With r2SCAN, we obtain for an O atom (bonded to 2 In, 1 Ga and 1 Zn; 3.90 Å from the defect) at an O vacancy (charge +2; the missing O was bonded to 2 In and 1 Ga; nearest metals Ga at 2.1 Å, In at 2.4 Å, In at 2.8 Å, Ga at 3.5 Å and In at 3.8 Å) in melt-quenched amorphous InGaZnO4 (quench rate 270 K/ps) (remark: not checked against measurements; a learned potential made the glass; includes a lasting rearrangement of the glass; without the cell's charged background, about 0.2 eV higher per unit of positive charge; with the core hole its sign may differ) an initial-state O 1s binding-energy shift (relative to its element's mean in the defect-free film) of 0.08 eV and an initial-state O 1s binding-energy shift (relative to the same atom without the defect) of 0.41 eV.